amorphous HfO2 with 6.7 OH per nm², reaction O-[C3H9Si]* + Hf(NO3)4 → O-Hf(NO3)3* + [C3H9Si]NO3 at a full inhibitor layer of (dimethylamino)trimethylsilane (bound by SiMe3(NMe2) + H* → SiC3H9* + C2H7N; 2.5 per nm²), less one molecule per cell,, 1.19 nm² cell by rev-vdW-DF2//r²SCAN+rVV10 (remark: not checked against measurements; one patch of a glass that a learned potential made) → transition-state energy (relative to the separated reactants) 0.20 eV, activation barrier (from the adsorbed state) 1.85 eV, reaction energy (from the separated reactants to the adsorbed products) -0.36 eV, reaction energy (from the separated reactants to the separated products) 0.04 eV
clean Ru(0001), reaction Ru(EtCp)2 → C14H17Ru* + H* (by C-H scission; Ru(EtCp)2 = bis(ethylcyclopentadienyl)ruthenium) at a full inhibitor layer of (dimethylamino)dimethyl(octyl)silane (bound by SiMe2(nOct)(NMe2) → SiC12H28N* + ½ H2; 1.9 per nm²), less one molecule per cell,, surface cell area 1.57 nm² by rev-vdW-DF2//r²SCAN+rVV10 (remark: not checked against measurements; the reference layer relaxed to a lower form) → transition-state energy (relative to the separated reactants) -0.02 eV, activation barrier (from the adsorbed state) 1.04 eV, shift of the transition-state energy by the inhibitor (inhibited less uninhibited surface, each at its best site) 1.82 eV, reaction energy (from the separated reactants to the adsorbed products) -0.85 eV